Calculated properties

Q: What does rev-vdW-DF2 give for solid Fe(C15H19O)(C5H5) (C15H19O has SMILES c1c[cH-]c(OC2C3CC4CC(C3)CC2C4)c1) (molecular crystal, space group P21/c, 4 formula units per primitive cell)?
A: The mean Fe–C bond distance is 2.041 Å, the shortest non-bonded C...H distance between molecules is 2.61 Å, the shortest H···H contact between neighboring molecules is 2.07 Å, the shortest non-bonded O...H distance between molecules is 2.46 Å and the shortest non-bonded Fe...C distance between molecules is 4.39 Å.